Within r2SCAN+rVV10, the reaction AlCl3(g) → AlCl2* + Cl* (dissociative adsorption; the two halves go to the two atoms of one dimer) at whichever two nearby dimer atoms give the lowest path (bare Ge and bare Ge) on clean Ge(001)-2×1 (2.56 nm² cell) (remark: the saddle may be that of another motion) is found to have a R(Al-Ge) in the transition-state geometry, new bond of 2.41 angstrom, a R(Cl-Ge) in the transition-state geometry, new bond of 2.20 angstrom, a transition-state interatomic distance of the Al–Cl bond broken in the reaction of 4.17 angstrom and a lower bound on the imaginary mode frequency at the first-order saddle point of 17 cm^-1.